Relaxed structures from a DFT study of an O dangling bond (backed by one Si) near the interface of SiO2 on 3C-SiC(001)

They can include metastable forms and reference structures, such as a clean host or a free molecule. Learned potentials proposed many of the starting structures, and made any amorphous part.

A periodic cell (C78H3O73Si115, charge -1), relaxed in r2SCAN:
269
Lattice="11.1075 0 0 0 11.1075 0 -0.1106 0.0159 25.7535" pbc="T T T"
O 3.44 0.268 0.001
O 9.475 7.99 0.015
O 4.947 9.197 0.023
O 0.64 10.05 -0.001
Si 0.574 4.368 0.492
Si 7.895 4.892 0.547
Si 3.501 5.712 0.48
Si 5.771 7.921 0.6
Si 8.609 9.245 0.59
Si 2.716 1.564 0.667
Si 10.99 0.101 0.817
Si 6.668 1 0.752
Si 9.386 2.437 0.817
Si 5.16 3.36 0.828
Si 10.237 6.847 0.831
Si 1.492 8.86 0.756
Si 4.194 10.291 0.899
C 2.073 5.058 1.561
C 4.604 6.838 1.612
C 6.475 4.297 1.735
C 7.202 8.56 1.669
C 1.268 0.937 1.764
C 8.045 1.679 1.849
C 3.827 2.523 1.826
C 10.645 3.423 1.769
C 8.925 5.932 1.766
C 0.406 7.754 1.812
C 9.709 10.258 1.779
C 5.506 0.043 1.879
C 2.873 9.445 1.869
Si 2.922 3.837 2.797
Si 5.53 5.584 2.763
Si 1.272 6.398 2.777
Si 8.036 7.247 2.797
Si 3.757 8.092 2.815
Si 8.882 0.403 2.9
Si 0.416 2.189 2.862
Si 7.253 3.013 2.896
Si 9.789 4.689 2.873
Si 10.601 8.995 2.889
Si 6.381 9.831 2.856
Si 2.069 10.741 2.921
Si 4.659 1.296 2.953
C 10.214 1.294 3.936
C 4.228 4.719 3.873
C 11.087 5.563 3.913
C 6.769 6.427 3.912
C 2.518 7.234 3.919
C 9.319 8.106 3.926
C 5.069 8.956 3.91
C 3.362 0.45 4.006
C 5.95 2.17 3.985
C 1.675 3.024 3.959
C 8.521 3.856 3.98
C 0.778 9.861 3.967
C 7.63 10.661 3.989
Si 9.366 2.569 5.046
Si 5.074 3.453 5.023
Si 0.816 4.294 5.034
Si 7.639 5.149 5.023
Si 3.379 5.978 5.007
Si 10.207 6.838 5.008
Si 5.923 7.694 5.018
Si 1.655 8.543 5.011
Si 8.487 9.384 5.047
Si 4.222 10.244 5.034
Si 11.049 0.025 5.051
Si 6.789 0.86 5.055
Si 2.513 1.74 5.062
C 1.228 0.877 6.138
C 8.08 1.712 6.125
C 3.801 2.591 6.131
C 10.644 3.433 6.132
C 6.357 4.299 6.111
C 2.097 5.141 6.118
C 8.927 5.994 6.115
C 4.644 6.842 6.109
C 0.375 7.696 6.101
C 7.205 8.538 6.13
C 2.933 9.398 6.113
C 9.774 10.254 6.121
C 5.501 11.107 6.13
Si 8.928 0.427 7.21
Si 4.65 1.293 7.214
Si 0.38 2.151 7.232
Si 7.218 3.004 7.194
Si 2.941 3.864 7.218
Si 9.779 4.713 7.216
Si 5.499 5.57 7.202
Si 1.233 6.422 7.201
Si 8.074 7.269 7.219
Si 3.785 8.122 7.205
Si 10.638 8.978 7.203
Si 6.361 9.826 7.22
Si 2.079 10.69 7.214
C 3.356 0.442 8.307
C 10.202 1.276 8.302
C 5.947 2.148 8.282
C 1.662 3.013 8.317
C 8.495 3.845 8.293
C 4.22 4.722 8.292
C 11.066 5.574 8.303
C 6.78 6.408 8.293
C 2.496 7.285 8.292
C 9.371 8.129 8.302
C 5.066 8.977 8.299
C 0.797 9.834 8.302
C 7.661 10.678 8.296
Si 6.815 0.863 9.368
Si 2.509 1.732 9.409
Si 9.348 2.552 9.386
Si 5.087 3.434 9.365
Si 0.804 4.296 9.407
Si 7.632 5.123 9.378
Si 3.346 6.004 9.373
Si 10.225 6.858 9.407
Si 5.927 7.69 9.378
Si 1.641 8.56 9.404
Si 8.53 9.409 9.402
Si 4.21 10.261 9.39
Si 11.046 11.105 9.41
C 5.527 0.019 10.417
C 8.926 5.978 10.432
C 7.245 8.53 10.433
C 1.198 0.867 10.485
C 8.094 1.686 10.489
C 3.82 2.61 10.461
C 10.621 3.406 10.465
C 6.355 4.256 10.473
C 2.075 5.186 10.489
C 4.615 6.845 10.451
C 0.387 7.733 10.539
C 2.904 9.411 10.494
C 9.796 10.255 10.551
Si 4.694 1.304 11.505
Si 2.954 3.917 11.545
Si 9.747 4.686 11.512
Si 5.474 5.566 11.523
Si 8.093 7.241 11.53
Si 6.387 9.826 11.465
Si 0.358 2.147 11.592
Si 7.233 2.952 11.566
Si 1.219 6.451 11.645
Si 3.766 8.115 11.566
Si 2.055 10.721 11.581
Si 8.941 0.43 11.661
Si 10.646 8.988 11.703
C 3.399 0.483 12.53
C 6.769 6.41 12.538
C 5.1 8.999 12.501
C 1.7 3.02 12.563
C 8.471 3.843 12.623
C 10.995 5.536 12.59
C 7.628 10.611 12.623
C 5.981 2.094 12.682
C 4.207 4.762 12.688
C 9.357 8.038 12.733
C 10.181 1.333 12.838
C 2.498 7.288 12.829
C 0.803 9.922 12.829
Si 4.25 10.286 13.525
Si 2.671 1.818 13.605
Si 0.784 4.259 13.595
Si 7.488 5.077 13.621
Si 5.988 7.757 13.55
Si 6.638 0.621 13.73
Si 5.087 3.429 13.664
Si 9.964 6.555 13.78
Si 8.368 9.274 13.755
Si 9.42 2.798 13.86
Si 3.612 6.138 13.905
Si 1.856 8.766 13.88
Si 0.195 0.272 13.975
O 3.858 2.625 14.431
O 6.28 4.28 14.432
O 4.877 7.026 14.421
O 3.172 9.54 14.429
O 5.329 11.055 14.408
O 1.55 1.063 14.481
O 10.751 3.51 14.451
H 1.714 4.884 14.489
O 8.637 5.849 14.456
O 7.11 8.49 14.45
H 9.232 9.775 14.808
O 7.557 0.627 15.046
O 10.879 6.571 15.099
O 8.56 2.803 15.251
O 1.156 8.59 15.318
O 3.204 5.716 15.416
O 10.661 0.064 15.463
Si 7.885 1.67 16.22
Si 0.438 7.491 16.236
Si 10.553 0.753 16.941
O 2.079 4.067 16.942
Si 2.663 5.574 16.929
O 6.564 2.096 17.019
O 0.204 2.18 16.959
O 1.454 6.634 17.138
O 10.441 8.169 17.144
O 8.987 1.06 17.208
Si 1.163 3.109 17.853
O 5.771 4.322 17.956
O 3.717 5.844 18.11
O 5.88 9.725 18.107
O -0.023 10.909 18.126
O 6.095 6.985 18.23
Si 6.091 2.804 18.4
O 8.228 8.373 18.406
O 2.143 2.062 18.6
Si 5.259 5.706 18.634
Si 9.712 7.891 18.568
Si 6.607 8.506 18.688
O 0.307 4.087 18.823
O 9.807 6.288 18.87
O 4.788 2.113 19.115
O 7.385 2.805 19.377
Si 10.624 10.445 19.615
Si 3.284 2.203 19.727
Si 10.532 5.113 19.707
O 10.544 8.816 19.65
O 9.141 11.005 19.888
O 5.405 5.472 20.239
O 3.063 3.677 20.34
O 6.575 8.483 20.382
O 9.455 4.162 20.457
O 0.487 0.035 20.713
Si 8.173 3.207 20.731
O 0.373 5.941 20.732
O 6.683 0.025 20.897
O 2.877 1.194 20.935
O 2.047 8.243 20.878
O 4.339 9.716 21.101
Si 8.261 0.276 21.176
Si 5.952 9.697 21.223
Si 1.522 6.801 21.44
O 8.571 1.839 21.504
O 2.877 5.924 21.49
Si 1.621 0.542 21.749
O 7.175 4.027 21.681
Si 5.897 4.991 21.69
Si 3.176 4.379 21.778
Si 3.052 9.125 21.842
O 4.661 4.185 22.368
O 8.729 10.4 22.414
O 2.203 10.345 22.489
O 6.273 6.231 22.622
O 2.099 3.849 22.842
O 6.318 9.509 22.829
O 1.022 1.538 22.916
O 1.112 7.039 23.009
O 3.48 8.167 23.086
O 8.19 7.809 23.342
Si 7.85 9.405 23.351
Si 1.456 2.8 23.855
Si 7.099 6.736 23.883
Si 2.383 7.368 23.959
O 2.954 6.074 24.707
O 0.38 3.559 24.817
O 7.724 5.595 24.833
O 6.045 7.334 24.935
O 8.082 9.873 24.896
O 2.473 2.404 25.045
O 2.009 8.23 25.228
H 7.047 0.238 25.408
O 10.056 1.265 25.742
O 5.766 2.222 25.719
O 8.508 3.56 25.707
O 4.343 4.511 25.722
O 10.887 5.762 25.694

A periodic cell (C78H3O73Si115, charge -1), relaxed in r2SCAN:
269
Lattice="11.1075 0 0 0 11.1075 0 -0.1106 0.0159 25.7535" pbc="T T T"
O 3.437 0.277 0.003
O 9.479 8.001 0.005
O 4.947 9.204 0.025
O 0.642 10.058 -0.001
Si 0.573 4.368 0.493
Si 3.491 5.711 0.495
Si 7.895 4.904 0.552
Si 5.758 7.921 0.603
Si 8.584 9.246 0.558
Si 6.675 1.013 0.749
Si 2.719 1.575 0.669
Si 10.984 0.106 0.813
Si 9.383 2.446 0.819
Si 5.161 3.37 0.833
Si 10.235 6.856 0.823
Si 1.494 8.867 0.755
Si 4.194 10.3 0.896
C 2.068 5.057 1.574
C 4.592 6.844 1.622
C 6.475 4.306 1.742
C 7.196 8.558 1.668
C 1.266 0.946 1.762
C 3.828 2.531 1.832
C 10.643 3.43 1.773
C 8.928 5.941 1.769
C 0.405 7.759 1.808
C 9.697 10.262 1.766
C 5.509 0.051 1.875
C 8.045 1.692 1.856
C 2.873 9.454 1.871
Si 2.92 3.841 2.803
Si 5.527 5.592 2.767
Si 1.269 6.404 2.779
Si 8.034 7.254 2.795
Si 3.752 8.1 2.818
Si 8.879 0.408 2.894
Si 0.414 2.194 2.862
Si 7.253 3.023 2.9
Si 9.789 4.698 2.874
Si 10.595 9.002 2.879
Si 6.381 9.834 2.85
Si 2.068 10.749 2.918
Si 4.662 1.302 2.952
C 10.212 1.299 3.936
C 4.226 4.724 3.879
C 11.086 5.57 3.917
C 6.769 6.434 3.916
C 2.514 7.241 3.923
C 9.318 8.113 3.926
C 5.068 8.963 3.911
C 3.362 0.457 4.007
C 5.95 2.177 3.989
C 1.673 3.027 3.964
C 8.521 3.865 3.984
C 0.775 9.868 3.964
C 7.628 10.666 3.988
Si 11.048 0.031 5.049
Si 9.367 2.575 5.045
Si 5.074 3.459 5.025
Si 0.816 4.3 5.035
Si 7.639 5.157 5.024
Si 3.377 5.985 5.008
Si 10.206 6.846 5.007
Si 5.923 7.702 5.018
Si 1.651 8.551 5.009
Si 8.487 9.391 5.045
Si 4.222 10.251 5.033
Si 6.79 0.865 5.054
Si 2.514 1.745 5.063
C 5.502 0.005 6.132
C 1.228 0.882 6.14
C 8.081 1.718 6.127
C 3.801 2.597 6.135
C 10.644 3.439 6.135
C 6.358 4.305 6.114
C 2.097 5.147 6.121
C 8.928 6.001 6.118
C 4.644 6.85 6.111
C 0.374 7.704 6.104
C 7.205 8.544 6.132
C 2.932 9.405 6.114
C 9.774 10.26 6.123
Si 8.93 0.433 7.21
Si 4.651 1.299 7.214
Si 0.381 2.157 7.232
Si 7.219 3.01 7.194
Si 2.942 3.87 7.218
Si 9.78 4.72 7.216
Si 5.5 5.577 7.202
Si 1.233 6.429 7.201
Si 8.075 7.276 7.219
Si 3.785 8.129 7.204
Si 10.638 8.985 7.203
Si 6.363 9.833 7.219
Si 2.079 10.696 7.213
C 3.358 0.448 8.309
C 10.204 1.282 8.305
C 5.949 2.154 8.285
C 1.664 3.019 8.319
C 8.496 3.851 8.296
C 4.221 4.728 8.294
C 11.067 5.581 8.306
C 6.781 6.415 8.295
C 2.497 7.292 8.295
C 9.373 8.136 8.305
C 5.067 8.983 8.301
C 0.798 9.841 8.304
C 7.663 10.685 8.299
Si 6.818 0.869 9.368
Si 2.511 1.738 9.409
Si 9.35 2.558 9.386
Si 5.09 3.441 9.365
Si 0.806 4.302 9.407
Si 7.634 5.13 9.378
Si 3.348 6.01 9.372
Si 10.227 6.865 9.407
Si 5.929 7.697 9.378
Si 1.643 8.567 9.403
Si 8.532 9.416 9.402
Si 4.212 10.268 9.39
Si 11.048 11.111 9.41
C 5.53 0.026 10.419
C 8.928 5.984 10.435
C 7.248 8.537 10.435
C 1.201 0.873 10.488
C 8.097 1.692 10.493
C 3.823 2.617 10.463
C 10.623 3.412 10.467
C 6.358 4.262 10.477
C 2.078 5.193 10.491
C 4.618 6.85 10.453
C 0.389 7.74 10.542
C 2.907 9.417 10.496
C 9.799 10.262 10.555
Si 4.698 1.312 11.504
Si 2.958 3.924 11.545
Si 9.75 4.692 11.512
Si 5.478 5.572 11.523
Si 8.096 7.248 11.529
Si 6.39 9.833 11.465
Si 0.362 2.153 11.593
Si 7.237 2.957 11.568
Si 1.222 6.457 11.645
Si 3.769 8.12 11.564
Si 2.059 10.727 11.58
Si 8.945 0.436 11.663
Si 10.649 8.995 11.703
C 3.403 0.491 12.53
C 6.772 6.416 12.541
C 5.104 9.005 12.5
C 1.704 3.026 12.565
C 8.476 3.849 12.627
C 10.998 5.542 12.591
C 7.63 10.619 12.628
C 5.985 2.099 12.686
C 4.212 4.769 12.691
C 9.359 8.044 12.736
C 10.187 1.338 12.844
C 2.503 7.293 12.831
C 0.808 9.927 12.832
Si 5.989 7.762 13.548
Si 4.253 10.293 13.518
Si 2.676 1.826 13.605
Si 0.79 4.267 13.594
Si 7.493 5.083 13.623
Si 6.641 0.63 13.734
Si 5.091 3.435 13.666
Si 9.968 6.56 13.779
Si 8.37 9.28 13.755
Si 9.43 2.805 13.86
Si 3.615 6.142 13.908
Si 1.865 8.771 13.877
Si 0.203 0.276 13.978
O 3.863 2.63 14.435
O 6.286 4.285 14.436
O 4.879 7.035 14.428
O 3.18 9.548 14.431
O 5.334 11.054 14.414
O 1.558 1.07 14.484
O 10.759 3.518 14.454
H 1.721 4.892 14.487
O 8.641 5.856 14.46
O 7.107 8.499 14.455
H 9.227 9.781 14.814
O 7.549 0.637 15.06
O 10.887 6.573 15.097
O 8.574 2.81 15.258
O 1.176 8.589 15.321
O 3.213 5.715 15.423
O 10.676 0.061 15.468
Si 7.908 1.68 16.227
Si 0.451 7.49 16.23
Si 2.669 5.571 16.934
Si 10.574 0.746 16.95
O 6.588 2.087 17.043
O 0.211 2.18 16.968
O 2.087 4.067 16.968
O 1.463 6.636 17.142
O 10.448 8.177 17.127
O 9.001 1.043 17.207
Si 1.166 3.104 17.875
O 5.801 4.33 17.96
O 3.737 5.852 18.105
O 0.011 10.903 18.128
O 6.091 6.993 18.321
Si 6.118 2.81 18.421
O 8.243 8.378 18.371
O 2.149 2.047 18.608
Si 9.75 7.895 18.56
Si 5.253 5.677 18.674
O 0.296 4.078 18.836
O 9.812 6.294 18.857
Si 6.765 8.299 19.044
O 4.799 2.125 19.108
O 5.905 9.64 19.098
O 7.409 2.814 19.393
O 10.572 8.81 19.639
Si 10.685 10.443 19.633
Si 3.295 2.203 19.735
Si 10.532 5.121 19.716
O 9.22 11.017 19.923
O 3.048 3.683 20.321
O 5.403 5.424 20.265
O 9.437 4.204 20.474
O 0.374 5.958 20.724
O 6.902 8.219 20.68
O 0.58 11.101 20.718
Si 8.191 3.202 20.76
O 6.775 0.063 20.879
O 2.051 8.24 20.907
Si 6.021 9.667 20.935
O 2.927 1.197 20.951
O 4.381 9.594 21.066
Si 8.325 0.282 21.218
O 8.655 1.854 21.518
O 2.869 5.91 21.493
Si 1.521 6.803 21.457
O 7.161 3.978 21.712
Si 5.88 4.937 21.73
Si 1.692 0.511 21.775
Si 3.15 4.363 21.775
Si 3.118 9.084 21.859
O 4.628 4.126 22.368
O 2.299 10.33 22.512
O 8.775 10.402 22.451
O 6.227 6.164 22.675
O 6.302 9.579 22.694
O 2.056 3.84 22.822
O 1.065 1.5 22.936
O 1.099 7.023 23.023
O 3.493 8.105 23.104
O 8.136 7.816 23.346
Si 7.772 9.417 23.297
Si 1.458 2.788 23.861
Si 7.068 6.74 23.892
Si 2.371 7.349 23.973
O 2.895 6.044 24.733
O 0.379 3.545 24.825
O 7.732 5.621 24.85
O 5.993 7.299 24.947
O 7.993 9.844 24.88
O 2.49 2.428 25.05
O 2.022 8.241 25.23
H 7.089 0.27 25.407
O 10.051 1.274 25.742
O 5.765 2.233 25.722
O 8.505 3.57 25.711
O 4.349 4.526 25.731
O 10.886 5.762 25.695

A periodic cell (C78H3O73Si115, charge +1), relaxed in r2SCAN:
269
Lattice="11.1075 0 0 0 11.1075 0 -0.1106 0.0159 25.7535" pbc="T T T"
O 9.477 8.002 0.001
O 4.953 9.208 0.02
Si 0.572 4.365 0.482
Si 7.898 4.904 0.547
Si 3.489 5.71 0.482
Si 5.757 7.921 0.593
Si 8.591 9.248 0.562
Si 6.672 1.012 0.746
Si 2.719 1.579 0.656
Si 1.496 8.865 0.746
Si 10.986 0.105 0.803
Si 9.384 2.444 0.809
Si 5.162 3.371 0.823
Si 10.236 6.854 0.814
Si 4.192 10.301 0.888
C 2.067 5.056 1.569
C 4.591 6.845 1.617
C 6.476 4.306 1.738
C 7.197 8.558 1.663
C 1.266 0.945 1.756
C 3.829 2.532 1.826
C 10.642 3.429 1.769
C 8.93 5.941 1.768
C 0.406 7.758 1.804
C 9.701 10.261 1.767
C 5.507 0.051 1.874
C 8.044 1.689 1.851
C 2.873 9.455 1.867
Si 2.92 3.842 2.794
Si 5.526 5.593 2.758
Si 1.271 6.401 2.77
Si 8.035 7.253 2.789
Si 3.752 8.1 2.81
Si 6.381 9.833 2.844
Si 8.88 0.408 2.89
Si 4.661 1.304 2.946
Si 0.414 2.193 2.855
Si 7.252 3.023 2.893
Si 9.791 4.697 2.868
Si 10.598 9.001 2.874
Si 2.068 10.75 2.911
C 10.214 1.297 3.934
C 4.228 4.723 3.874
C 11.088 5.568 3.914
C 6.77 6.432 3.911
C 2.515 7.239 3.919
C 9.32 8.111 3.924
C 5.069 8.961 3.908
C 3.363 0.455 4.004
C 5.952 2.175 3.985
C 1.674 3.026 3.959
C 8.522 3.861 3.98
C 0.777 9.866 3.961
C 7.63 10.664 3.985
Si 11.049 0.03 5.046
Si 9.367 2.573 5.042
Si 5.073 3.46 5.021
Si 0.817 4.299 5.031
Si 7.639 5.156 5.019
Si 3.378 5.984 5.004
Si 10.208 6.844 5.003
Si 5.924 7.7 5.014
Si 1.654 8.549 5.005
Si 8.489 9.388 5.042
Si 4.224 10.249 5.029
Si 6.79 0.864 5.05
Si 2.514 1.746 5.059
C 1.23 0.879 6.138
C 8.083 1.714 6.125
C 3.803 2.594 6.132
C 10.647 3.435 6.132
C 6.36 4.302 6.111
C 2.1 5.144 6.118
C 8.929 5.997 6.114
C 4.647 6.846 6.108
C 0.377 7.7 6.101
C 7.208 8.54 6.129
C 2.935 9.401 6.112
C 9.777 10.256 6.121
C 5.504 11.109 6.13
Si 8.931 0.43 7.21
Si 4.653 1.296 7.214
Si 0.383 2.155 7.232
Si 7.22 3.007 7.194
Si 2.944 3.868 7.218
Si 9.781 4.717 7.216
Si 5.501 5.575 7.202
Si 1.235 6.427 7.2
Si 8.077 7.272 7.219
Si 3.788 8.126 7.204
Si 10.641 8.982 7.203
Si 6.365 9.83 7.22
Si 2.082 10.694 7.214
C 3.361 0.444 8.309
C 10.208 1.277 8.303
C 5.952 2.149 8.284
C 1.667 3.015 8.318
C 8.5 3.846 8.294
C 4.225 4.724 8.293
C 11.07 5.576 8.304
C 6.785 6.409 8.294
C 2.5 7.288 8.293
C 9.376 8.13 8.303
C 5.071 8.978 8.301
C 0.801 9.836 8.303
C 7.666 10.679 8.298
Si 6.82 0.865 9.372
Si 2.514 1.734 9.414
Si 9.353 2.555 9.391
Si 5.092 3.436 9.37
Si 0.809 4.298 9.412
Si 7.636 5.125 9.384
Si 3.351 6.006 9.378
Si 10.229 6.86 9.413
Si 5.931 7.693 9.384
Si 1.645 8.563 9.409
Si 8.535 9.412 9.407
Si 4.214 10.264 9.395
Si 11.052 11.107 9.416
C 5.534 0.019 10.421
C 8.932 5.977 10.436
C 7.253 8.53 10.438
C 1.205 0.869 10.488
C 8.102 1.686 10.494
C 3.826 2.612 10.465
C 10.628 3.406 10.468
C 6.362 4.256 10.479
C 2.081 5.189 10.492
C 4.621 6.845 10.456
C 0.391 7.734 10.543
C 2.91 9.412 10.498
C 9.803 10.255 10.554
Si 4.702 1.306 11.514
Si 9.754 4.686 11.522
Si 5.479 5.567 11.536
Si 8.101 7.243 11.54
Si 6.394 9.828 11.475
Si 0.366 2.148 11.602
Si 7.238 2.952 11.578
Si 2.962 3.918 11.556
Si 3.769 8.115 11.575
Si 2.061 10.722 11.59
Si 8.948 0.432 11.673
Si 1.226 6.452 11.655
Si 10.653 8.99 11.714
C 3.407 0.485 12.536
C 6.777 6.409 12.547
C 5.108 8.998 12.506
C 1.708 3.019 12.568
C 8.48 3.842 12.631
C 11.003 5.534 12.594
C 7.636 10.611 12.634
C 5.988 2.093 12.691
C 4.212 4.765 12.7
C 9.365 8.037 12.741
C 10.191 1.334 12.843
C 2.504 7.29 12.835
C 0.809 9.925 12.833
Si 4.256 10.286 13.532
Si 2.68 1.82 13.62
Si 0.797 4.261 13.607
Si 7.497 5.076 13.639
Si 5.994 7.756 13.562
Si 6.647 0.624 13.747
Si 5.093 3.43 13.68
Si 9.977 6.552 13.791
Si 8.378 9.274 13.77
Si 9.432 2.801 13.876
Si 3.612 6.141 13.926
Si 1.86 8.769 13.891
Si 0.202 0.274 13.991
O 3.867 2.624 14.443
O 6.288 4.281 14.444
O 4.884 7.027 14.435
O 3.181 9.539 14.439
O 5.338 11.047 14.422
O 1.56 1.062 14.491
O 10.764 3.511 14.459
H 1.738 4.882 14.491
O 8.649 5.849 14.468
O 7.114 8.492 14.464
H 9.239 9.772 14.826
O 7.56 0.633 15.064
O 10.909 6.562 15.096
O 8.572 2.809 15.263
O 1.155 8.602 15.326
O 3.196 5.735 15.437
O 10.663 0.066 15.47
Si 7.905 1.679 16.237
Si 0.44 7.497 16.238
Si 2.647 5.58 16.949
Si 10.569 0.749 16.958
O 6.577 2.093 17.032
O 0.197 2.185 16.967
O 2.055 4.082 16.962
O 10.409 8.17 17.111
O 8.993 1.038 17.218
O 1.454 6.66 17.16
Si 1.15 3.11 17.878
O 5.798 4.341 17.96
O 3.716 5.847 18.119
O 0.019 10.897 18.122
O 6.044 7.016 18.328
Si 6.107 2.815 18.413
O 8.234 8.379 18.401
O 2.142 2.057 18.6
Si 9.748 7.885 18.561
Si 5.23 5.673 18.684
O 0.283 4.076 18.847
O 9.793 6.287 18.853
O 4.791 2.124 19.096
Si 6.762 8.282 19.051
O 5.913 9.664 19.084
O 7.398 2.802 19.385
O 10.579 8.8 19.628
Si 10.698 10.432 19.624
Si 3.288 2.207 19.726
Si 10.512 5.117 19.722
O 9.223 11 19.906
O 3.052 3.685 20.319
O 5.401 5.431 20.271
O 9.412 4.204 20.476
O 0.342 5.965 20.731
O 6.854 8.213 20.687
O 0.576 11.093 20.72
O 6.784 0.017 20.849
Si 8.172 3.197 20.753
O 2.925 1.193 20.938
O 2.031 8.242 20.9
Si 6.008 9.648 20.997
O 4.379 9.559 21.051
Si 8.347 0.272 21.201
O 8.636 1.842 21.506
O 2.846 5.914 21.482
Si 1.497 6.804 21.454
O 7.132 3.949 21.712
Si 5.867 4.929 21.735
Si 1.693 0.512 21.769
Si 3.134 4.369 21.772
Si 3.098 9.072 21.853
O 4.607 4.144 22.381
O 8.778 10.399 22.44
O 2.312 10.333 22.504
O 6.244 6.161 22.664
O 6.308 9.617 22.716
O 2.035 3.844 22.812
O 1.065 1.493 22.935
O 1.086 7.034 23.024
O 3.49 8.099 23.095
O 8.124 7.829 23.341
Si 7.793 9.429 23.312
Si 1.452 2.787 23.853
Si 7.069 6.736 23.889
Si 2.366 7.345 23.966
O 2.886 6.035 24.723
O 0.369 3.534 24.823
O 7.743 5.631 24.852
O 5.991 7.3 24.938
O 8.014 9.864 24.884
O 2.489 2.438 25.045
O 2.04 8.236 25.233
H 7.077 0.256 25.408
O 3.325 0.295 25.749
O 10.047 1.269 25.737
O 5.765 2.231 25.717
O 8.501 3.569 25.707
O 4.353 4.53 25.725
O 10.887 5.761 25.689
O 0.531 10.069 25.746
